Simulation summary

[PBEsol ΔSCF on r2SCAN geometries] beta-Si3N4, (P_Si–P_Si) defect complex, charge 0, atom: N with 1 P at 1.54 Å and 1 Si at 1.67 Å, 1.5 Å from the defect (remark: such values missed their lab check): ΔEB(N 1s) relative to the same site in the perfect lattice = -1.14 eV, N 1s binding energy minus its site-averaged value in the defect-free lattice = -1.43 eV
[RPBE//rev-vdW-DF2] CH2CCH2/Pt(111) (remark: the same calculation in rev-vdW-DF2 missed its lab check on binding energies): ΔG_ads (harmonic approximation, 200 °C, 10 Pa) = 0.08 eV, ΔG_ads (harmonic approximation, 300 °C, 10 Pa) = 0.36 eV, ΔG_ads (harmonic approximation, 400 °C, 10 Pa) = 0.63 eV
[r2SCAN] non-crystalline In-Zn oxide of metal composition In:Zn = 1:5, O atom (bonded to 4 Zn; 3.88 Å from the defect) at interstitial H (charge -1; as a hydroxyl; nearest metals Zn at 2.3 Å, Zn at 2.3 Å, In at 2.5 Å, Zn at 2.6 Å and Zn at 2.6 Å) (remark: such values missed their lab check; a learned potential made the glass; it may ionize in a larger cell; metals trap two of the electrons, and in HSE06 such forms are almost never as stable as charge +1; includes a lasting rearrangement of the glass): C_Q(¹⁷O) = 2.85 MHz, electric-field-gradient (EFG) asymmetry η = 0.41
[PBEsol + Boltzmann transport with a constant relaxation time] Hf3Cu4Si2 in P-62m, cell and coordinates from the r²SCAN meta-GGA (remark: the same calculation in r2SCAN missed its lab check on Hall coefficients for a constant mean free path; the mean Hall coefficient's sign depends on the scattering that is assumed): ordinary Hall coefficient R0 at 295 K in a weak field parallel to a (negative for electron-like carriers) = -3.25 ×10⁻¹⁰ m³/C, RH (ordinary, B → 0, B ∥ c, T = 295 K, negative if electron-like) = 4.06 ×10⁻¹⁰ m³/C, ordinary ⟨RH⟩ (295 K, B → 0, orientation average) = -0.813 ×10⁻¹⁰ m³/C
[PBE0-D3(BJ)//ωB97X-D3(BJ)] the gas-phase dissociative ionization e⁻ + TaF → Ta⁺ + F + 2 e⁻ (remark: not checked against measurements; an atom's spin-orbit lowering may be too small): thermodynamic threshold (T = 0 K) = 13.27 eV
[DD-PBE0 on HSE06 geometries] Si, Fe_i defect, charge 0, spin 1, about Td symmetry, nucleus: Si with 4 Si at 2.35 to 2.36 Å, 4.72 Å from the atom with the most spin, mean of 4 alike (remark: the isotropic part lacks core polarization): ²⁹Si isotropic hyperfine coupling constant = 0.94 MHz, ²⁹Si dipolar hyperfine coupling T (A∥ = a_iso + 2T) = -0.20 MHz
[RPBE] YAu2 in I4/mmm: unit-cell edge length a = 3.790 Å, cell length c = 9.155 Å; vs experimental value: a = 3.691, c = 8.959 Å (MoSi2 type)
[rev-vdW-DF2//r2SCAN+rVV10] a-HfO2 with an OH site density of 6.7 sites/nm², reaction O-H* + HfCp(OMe)3 → O-Hf(C5H5)(OMe)2* + MeOH (HfCp(OMe)3 = (cyclopentadienyl)trimethoxohafnium), surface cell area 1.19 nm² (remark: not checked against measurements; includes a surface proton's move; one patch of a glass that a learned potential made): adsorbed-product state energy with respect to the isolated reactants = -1.52 eV, reaction energy between isolated reactants and isolated products = -1.11 eV, E_des of the gaseous product = 0.41 eV
[HSE06 on r2SCAN geometries] amorphous InGaZnO4 quenched at 270 K/ps, O atom (bonded to 1 In, 1 Ga and 1 Zn; 3.12 Å from the defect) at interstitial H (charge -1; as a hydroxyl; nearest metals Zn at 2.4 Å, Zn at 2.5 Å, Ga at 2.5 Å, Zn at 2.9 Å and Zn at 3.1 Å) (remark: such values missed their lab check; a learned potential made the glass; metals trap two of the electrons, and in HSE06 such forms are almost never as stable as charge +1; the sign means little, as η is near 1): C_Q(¹⁷O) = -5.30 MHz
[r2SCAN+rVV10 on rev-vdW-DF2 geometries] clean copper (111) surface, ordered monolayer of the thiol C2H6S (R-SH → RS* + ½ H2, R = ethyl) (remark: not checked against measurements; without the metal adatoms that real thiolates bind; a small difference, which magnifies errors): reaction energy per additional molecule as coverage goes from 3.64 to 4.55 nm⁻² (negative if favourable) = -1.4 eV, reaction energy per additional molecule as coverage goes from 4.55 to 5.21 nm⁻² (negative if favourable) = -1.4 eV
[r2SCAN+rVV10] amorphous Hf2Si2O5N2 network, reaction Hf-O + H2O → Hf-OH + H-O of one molecule with one Hf-O bond, at one 2.36 Å bond picked as typical, with the attacked Hf bonded to 6 O and 1 N, and the leaving O to 3 Hf at angles of 91° and 124° to the bond, at the transition state (remark: a learned potential made the glass; other bonds change too): ν_imag (rest of the glass frozen) = 305 cm-1, interatomic distance from the attacked Hf center to the leaving-group O = 3.15 Å, Hf···O separation of the attacked centre and the guest molecule's O = 2.19 Å, distance between the O of the molecule and the transferred H = 1.22 Å, distance between the leaving O and the transferred H = 1.19 Å
[rev-vdW-DF2] surface reaction CH3N(C)CH3_ads → CH3N(C)CH2_ads + H_ads on single-crystal Ru(0001) (remark: this method missed its lab check): Ea from the adsorbed reactant = 0.83 eV
[HSE06 (relaxed in HSE06) + transition-state theory with r2SCAN prefactors] an O vacancy in amorphous In-Ga-Zn oxide (In:Ga:Zn = 5:1:6), 162-atom sample no. 3 (remark: a learned potential made the glass; not checked against measurements; the highest saddle's energy is only estimated; corrected for the glass's own relaxation): activation energy Ea for diffusion of the defect with charge +2 between 100 and 400 °C = 1.43 eV, log D0 (base 10, D0 in cm²/s) from the Arrhenius relation D = D0 exp(-Ea/kT), q = +2, 100 to 400 °C = -2.8
[transition-state theory on HSE06-D3(BJ)//r2SCAN+rVV10] amorphous Al2O3 with 7.2 OH per nm², reaction O-H* + MoCl5 → O-MoCl4* + HCl at a full inhibitor layer of CF3C2H4SH (bound by CF3C2H4SH + OH* → C3H4SF3* + H2O; 2.7 per nm²), less one molecule per cell,, 1.11 nm² cell, gas at 10 Pa (remark: not checked against measurements; an unconfirmed saddle; its electronic state is in doubt; one patch of a glass that a learned potential made; the slab has a lower form; with estimated vibrations): log10(k/s⁻¹) from the adsorbed state at 400 °C = 1.3
[RPBE//r2SCAN+rVV10] clean 2×1 two-atomic-layer Ge film on Si(001), reaction AsH3(g) → AsH2* + H* (dissociative adsorption) at the two atoms of one dimer (bare Ge and bare Ge), 2.36 nm² supercell (remark: r2SCAN+rVV10 missed its lab check on barriers): forward reaction barrier from the adsorbed state = 0.79 eV, apparent barrier referenced to separated reactants = 0.61 eV, Ea,rev = 1.55 eV
[ωB97M-V/SMD//B3LYP-D4] transition state in the aqueous cleavage of the Si-H bond of Si(BH3⁻)(SiH3)(OH)-H (a cluster model of silicon with boron) by HF2⁻, 3 further explicit waters, etchant at 1 mol/L, direct path with no adduct; at this point: Si-F forms, Si-H breaks and H transfer (remark: continuum solvation is poor at so high a charge): Wiberg bond index (WBI) for the Si-H bond to the departing group = 0.30, IAO net charge q(Si) of the central atom = 1.08 e, leaving-hydrogen IAO charge = -0.30 e, bond order (Wiberg) of the nascent Si–F bond = 0.40